Compound & Space group & System & Functional & Remark & Result \\
\hline
hcp-Ru STGB (112̄2)[11̄00] with Nb solute & - & one solute atom per 0.95 nm² & PBEsol & the same calculation in r2SCAN missed its lab check & solute binding energy at the most stable site relative to a substitutional site in bulk Ru, negative if bound -0.37 eV \\
ordered Mg₀.₅Zn₀.₅O & #26 & Co atom occupying a Zn lattice site (Co_Zn), an ordered alloy & r²SCAN with HSE06 band edges & this method missed its lab check on levels & zero-phonon line for electron capture in charge state +1 2.00 eV; reorganisation energy λ for electron capture by a centre of charge +1 0.89 eV; average vibrational quantum for electron capture by a centre of charge +1 73 meV; lower limit of the Huang-Rhys parameter for electron capture at q = +1 12.2; classical CC-diagram barrier to nonradiative electron trapping by a defect of charge +1 0.35 eV; PL band width W(300 K) for electron capture by the +1 state 0.64 eV \\
rutile TiO₂ with 2 Ti replaced by In and 1 oxygen vacancy in a supercell of 24 formula units & - & lowest arrangement found, stress-free, space group P1, the ideal rutile cell's axes a ≤ b & r²SCAN+rVV10 & not checked against measurements; the rutile cell can't hold a distortion that may lower it & unit cell parameter a 4.614 Å; unit-cell edge length b 4.615 Å; unit-cell dimension c 2.992 Å; volume per f.u. 31.84 Å3; maximum angular distortion of the unit cell from 90° 1.1 deg \\
NbOI₂-type monolayer of NbOClI (Cl above, I below) & - & relaxed from a polar start & HSE06 on r²SCAN+rVV10 geometries & not checked against measurements & valence band maximum relative to the vacuum above (at X) -6.823 eV; CBM at Y vs. vacuum (top surface) -5.076 eV \\
hydrogen-passivated (2×1) reconstruction of the germanium (001) surface, outside the reaction site & - & reaction Si3H8(g) → Si3H7* + H* (dissociative adsorption) at the two atoms of one dimer (bare Ge and bare Ge), 2.56 nm² cell & transition-state theory on RPBE//r²SCAN+rVV10 & r2SCAN+rVV10 missed its lab check on barriers & decadic logarithm of the rate per available site in 1/s, from the gas phase over the barrier, at 1 Torr and 300 °C -7.5; decadic logarithm of the rate per available site in 1/s, from the gas phase over the barrier, at 1 Torr and 400 °C -6.3; decadic logarithm of the rate per available site in 1/s, from the gas phase over the barrier, at 1 Torr and 500 °C -5.5 \\
TaN (tantalum(III) nitride) & #189 & Pᵢ migration, at rest P takes a site of N and pushes that atom out, in the fastest direction, along [001], under 1 bar each of PH3 and H2, as if the solution stayed dilute and no compound formed & r²SCAN+rVV10 + harmonic transition-state theory on rescaled r²SCAN geometries and vibrations & not checked against measurements; the small cell strains the interstitial, raising its energy; the small cell strains the saddle, raising its energy; one saddle of the network is mostly a move of host atoms, with an assumed prefactor; a lower path may have been missed & common logarithm of the permeability coefficient in atoms per metre per second at 100 °C -105.3; common logarithm of the permeability coefficient in atoms per metre per second at 400 °C -48.5; common logarithm of the permeability coefficient in atoms per metre per second at 800 °C -22.0 \\
wet-etch step in which aqueous HF₂⁻ breaks the Si-H bond of the silicon model cluster SiH(SiH₃)(OH)-H & - & 3 further explicit waters, etchant at 1 mol/L, associative path & B3LYP-D4/C-PCM & this method missed its lab check & rise in G at 25 °C evaluated between the same two points as the ωB97M-V barrier 61.5 kJ/mol \\
individual manganese atom adsorbed on the (111) surface of aluminum under an equibiaxial compressive strain of 3% & - & - & r²SCAN+rVV10 & - & minimum adatom–Al distance in the ground-state adsorption geometry 2.63 Å; Δz from the clean surface's topmost atom, at the most stable binding site 2.03 Å; Bader charge q in the most favorable site -0.06 e; unsigned Hirshfeld spin moment of the adatom in its ground-state adsorption site 4.75 μ_B \\
solid Gd(C9H15O2)3(phen) (C9H15O2 has SMILES CC(C)C(=O)C=C([O-])C(C)C) & - & molecular crystal, space group P21/c, 4 formula units per primitive cell, hypothetical packing copied from the Dy analogue & rev-vdW-DF2 & - & ρ 1.393 g/cc; lattice parameter (unique axis) 24.040 Å \\
the gas-phase dissociation Y(OH)(OEt)2 → Y(OEt)2 + OH & - & - & PBE0-D3(BJ)//ωB97X-D3(BJ) & not checked against measurements & 0 K bond dissociation energy 5.04 eV \\
4H-SiC & P63mc & P on Si's site next to Ti on Si's site, 4H polytype, charge 0, spin 1/2, on the quasi-cubic site of Si and the quasi-cubic site of Si, about C1 symmetry, nucleus: Si with 4 C at 1.85 to 1.91 Å, 3.17 Å from the atom with the most spin & r²SCAN on HSE06 geometries & the isotropic part lacks core polarization & ²⁹Si isotropic hf coupling (Axx + Ayy + Azz)/3 -31.6 MHz; b(²⁹Si) (A∥ = a + 2b) -1.28 MHz \\
fluorinated monoclinic HfO₂(1̄11) surface (18.3 F/nm²) & - & surface F atom (bonded to Hf; 0.5 Å below the adsorbate-free surface's top heavy atom) beside intact adsorbed SiH2(NHtBu)2, coverage 0.76 per nm² & PBEsol ΔSCF on r²SCAN+rVV10 geometries & its lab check passed, but had no case like this; the surface is metastable, as it has a lower form; a bond of the surface opens & BE(F 1s) relative to E_vac of the surface prior to adsorption (single-line experimental calibration) 691.06 eV \\
excess Ni atom in non-crystalline As₂Se₃ & - & charge 0, mean over cells & DD-PBE0 on r²SCAN geometries & not checked against measurements; a learned potential made the glass; the guest binds to a flaw of the glass in some cells & diffusion barrier for 10 Å of travel starting at the global-minimum site 1.26 eV \\
decomposition of surface-bound IrCl₃ to surface-bound IrCl₂ and Cl on Ir(111) with 15.5 coadsorbed Zn atoms per nm² & - & 1.03 nm² cell & rev-vdW-DF2 & - & length of the breaking Ir-Cl bond in the transition state 2.50 Å; absolute value of the transition-state imaginary frequency, frozen slab 52 1/cm; q_Bader(ads) at the TS -1.39 e; ΔE_ZPE‡ for the forward reaction -0.01 eV \\
O vacancy with added H near the interface of amorphous HfO₂ on monolayer WS₂ & - & 1.1 Å into the amorphous HfO2 from interface 1 & r²SCAN+rVV10 & one site in one model; the defect moves or rebonds away from this site; a lower structure may be missing; the passivant doesn't stay bonded at the defect; includes a wider rearrangement of the stack; not checked against measurements & binding energy (positive if bound) relative to interstitial H 5.6 Å into the amorphous HfO2 (Fermi level at the VBM of monolayer WS2) -0.27 eV; binding energy (positive if bound) relative to interstitial H 5.6 Å into the amorphous HfO2 (Fermi level at mid-gap of monolayer WS2) -0.27 eV \\
rutile tin(IV) oxide & #136 & Zn atom occupying a Sn lattice site complexed with a Nb atom occupying a Sn lattice site (Zn_Sn–Nb_Sn), in its lowest form at each charge & HSEsol & not checked against measurements & acceptor ionization energy (0/−1) 0.81 eV; rate of change with pressure of ET − EV for the (0/-1) level -2 meV/GPa; pressure derivative of the (0/-1) level depth below the conduction-band minimum 56 meV/GPa \\
rutile germanium(IV) oxide & #136 & Si atom occupying a Ge lattice site complexed with an Al atom occupying a Ge lattice site (Si_Ge–Al_Ge), in its lowest form at each charge & DD-r²SCAN & not checked against measurements & defect relaxation volume for q = 0 -3.4 Å3 \\
O interstitial near the SiO₂/Si₃N₄ interface & - & 1.5 Å into the amorphous Si3N4 from interface 2, bonded to 3 Si at charge +2, bonded to 2 Si at charge -2 & HISS & one site in one model; a metastable level in HSE06; the defect moves or rebonds away from this site; its depth differs with its charge; the same calculation in HSE06 missed its lab check & (0/-1) charge transition level above the VBM of amorphous Si₃N₄ 3.22 eV; (-1/-2) charge transition level above the VBM of amorphous Si₃N₄ 1.95 eV \\
amorphous In-Zn oxide (In:Zn = 5:1) & - & O atom (bonded to 2 In and 2 Zn; 3.02 Å from the defect) at interstitial H (charge -1; as H on metal; nearest metals In at 1.8 Å, In at 1.9 Å, In at 2.1 Å, Zn at 3.1 Å and In at 3.4 Å) & r²SCAN & not checked against measurements; a learned potential made the glass; the structure isn't a minimum in HSE06; usually not the lowest form at this charge; without the cell's charged background, about 0.2 eV higher per unit of positive charge; with the core hole its sign may differ & initial-state O 1s core-level binding energy shift relative to the O average in the defect-free film 0.11 eV; defect-induced initial-state shift in the O 1s binding energy of the same atom 0.18 eV \\
Mo (molybdenum) & #229 & (210) facet, 15.5 Å slab, with a stepped cut in a cell of 3.15 × 14.09 Å, for the Mo atom 1.29 Å below the outermost atom & r²SCAN & r2SCAN probably overstates the clean faces' magnetism & Bader charge -0.10 e; nearest-neighbor Mo-Mo distance 2.634 Å \\
clean Rh(111) & - & band of the symmetric Si-C stretch of CH3 bonded to Si (one mode per cell) at the reacting site after the step SiMe3(NMe2) → SiMe3* + NMe2*, 1.0 nm² cell & r²SCAN+rVV10 & not checked against measurements; the product may have lower forms & infrared intensity I⊥ (per cell, field perpendicular to the surface plane) 6.3 km/mol \\
ZB indium monophosphide & - & P-site vacancy complexed with a N atom occupying a P lattice site (V_P–N_P), charge +3, atom: N with 4 In at 2.16 to 2.29 Å, part of the defect & PBEsol ΔSCF on r²SCAN geometries & such values missed their lab check; one k-point can split like atoms by about 0.3 eV & N 1s core-level shift with respect to N_P in the 0 charge state 0.73 eV \\
c-elemental silicon & - & Ga at a substitutional site complexed with Au at a substitutional site (Ga_Si–Au_Si), net spin 2 μB at charge 0 and 1 μB at charge -1 & DD-r²SCAN & the spin is unsure & ΔQ (0/-1) 2.30 amu^½ Å; largest single-atom relaxation between charge states 0 and -1 0.12 Å \\
a-In-Zn-O (cation ratio In:Zn = 1:2) & - & Zn atom (bonded to 4 O; 3.98 Å from the defect) at an O vacancy (charge +2; the missing O was bonded to 1 In and 3 Zn; nearest metals Zn at 2.0 Å, Zn at 2.1 Å, Zn at 2.5 Å, In at 2.8 Å and In at 2.9 Å) & r²SCAN & not checked against measurements; a learned potential made the glass; includes a lasting rearrangement of the glass; without the cell's charged background, about 0.2 eV higher per unit of positive charge; with the core hole its sign may differ & initial-state Zn 1s core-level binding energy shift relative to the Zn average in the defect-free film 0.48 eV; defect-induced initial-state shift in the Zn 1s binding energy of the same atom 0.03 eV \\